First-principles data

[r2SCAN+rVV10] C10H5FO3 [P-1]: carbon 2p occupation number per atom = 2.5, carbon 2p band centre (filled states only, valence band top at zero) = -4.95 eV, hydrogen 1s occupation number per atom = 0.7, hydrogen 1s band centre (filled states only, valence band top at zero) = -5.72 eV, oxygen 2p occupation number per atom = 4.4, oxygen 2p band centre (filled states only, valence band top at zero) = -3.89 eV
[r2SCAN meta-GGA] A15 Ta3Ge [Pm-3n]: tantalum 5d occupation number per atom = 4.1, barycentre of the filled part of the Ta 5d band referenced to the Fermi energy = -2.07 eV, germanium 4s occupation number per atom = 1.3, barycentre of the filled part of the Ge 4s band referenced to the Fermi energy = -9.61 eV, germanium 4p occupation number per atom = 3.0, barycentre of the filled part of the Ge 4p band referenced to the Fermi energy = -3.76 eV